Compound  Space group  Case  Method  Remark  Result
S  #63  at a pressure of 6 GPa  r²SCAN  doubtful  harmonic mean of the directional hole effective masses 0.402 mₑ
Ag<sub>3</sub>AsS<sub>4</sub>  #31  -  r²SCAN  -  harmonic mean of the directional hole effective masses 0.632 mₑ
Cs8SeSTe2  P2/m  -  SCAN+rVV10  doubtful  harmonic mean of the directional hole effective masses 2.285 mₑ
CrPbZnMgO<sub>6</sub>  #146  -  PBEsol+SOC  -  harmonic mean of the directional hole effective masses 1.235 mₑ
NbScO<sub>4</sub>  #141  -  GGA-PBEsol  -  harmonic mean of the directional hole effective masses 1.355 mₑ
ZnCdSr<sub>2</sub>O<sub>2</sub>Se<sub>2</sub>  #156  -  SCAN+rVV10  -  harmonic mean of the directional hole effective masses 0.469 mₑ
K4Pt2Te3Se  Cm  +1.6% biaxial strain in the (100) plane, other dimensions held  GGA-PBEsol  -  harmonic mean of the directional hole effective masses 1.457 mₑ; strain energy per atom 3.510 meV atom⁻¹; average in-plane stress (tensile positive) 1.143 GPa
C<sub>2</sub>H<sub>2</sub>Cl<sub>4</sub>  #14  -  PBEsol+D3  doubtful  harmonic mean of the directional hole effective masses 2.529 mₑ
C<sub>2</sub>Cl<sub>6</sub>Br<sub>5</sub>SeTa  #36  -  rVV10  -  harmonic mean of the directional hole effective masses 2.715 mₑ
CdMoSr<sub>2</sub>O<sub>6</sub>  #225  -  r²SCAN  doubtful  harmonic mean of the directional hole effective masses 0.629 mₑ
PbC<sub>2</sub>O<sub>4</sub>  #15  under biaxial strain of +1.6% in the (010) plane  vdW-DF2  doubtful  harmonic mean of the directional hole effective masses 1.666 mₑ
SrBaSeTe  #160  -  r²SCAN  -  harmonic mean of the directional hole effective masses 0.478 mₑ
InCsBr<sub>3</sub>  #148  -  LDA  -  harmonic mean of the directional hole effective masses 0.510 mₑ
C<sub>6</sub>H<sub>2</sub>B<sub>2</sub>Br<sub>2</sub>Se<sub>4</sub>  #2  using the C<sub>6</sub>H<sub>2</sub>B<sub>2</sub>Cl<sub>2</sub>Se<sub>4</sub> cell parameters  r2SCAN+D3(BJ)-ATM  doubtful  harmonic mean of the directional hole effective masses 3.494 mₑ
CS<sub>2</sub>  #205  -  LDA  -  harmonic mean of the directional hole effective masses 1.211 mₑ
C8H32N4O16P4  I-4  at 2 GPa  r²SCAN  doubtful  harmonic mean of the directional hole effective masses 6.879 mₑ
Cs<sub>4</sub>F<sub>3</sub>Br  #47  -  r²SCAN  doubtful  harmonic mean of the directional hole effective masses 1.083 mₑ
Sc<sub>2</sub>Ge<sub>2</sub>O<sub>5</sub>  #164  -  SG4  doubtful  harmonic mean of the directional hole effective masses 1.005 mₑ
KVCl6  F-43m  -1% uniaxial strain along [111]  r²SCAN  doubtful  harmonic mean of the directional hole effective masses 1.593 mₑ
HfSr<sub>2</sub>S<sub>4</sub>  #55  -  GGA-PBEsol  -  harmonic mean of the directional hole effective masses 0.567 mₑ; modulus of rigidity (Hill average) 31.24 GPa; E<sub>VRH</sub> 79.37 GPa; ν (Hill average) 0.270; isotropic aggregate V<sub>P</sub> 4.574 km s⁻¹
Au2GeSe3  Cmc21  -1.5% biaxial strain in the (100) plane  rev-vdW-DF2  -  harmonic mean of the directional hole effective masses 0.745 mₑ; strain energy per atom 1.493 meV atom⁻¹; average in-plane stress (tensile positive) -0.598 GPa
cubic ZrBaO<sub>3</sub>  #221  -  LDA  doubtful  harmonic mean of the directional hole effective masses 1.214 mₑ
Rb2CdTiO4  I-4  -  r²SCAN  doubtful  harmonic mean of the directional hole effective masses 3.551 mₑ
C7H7NO3S  P-1  -  rVV10  -  harmonic mean of the directional hole effective masses 4.032 mₑ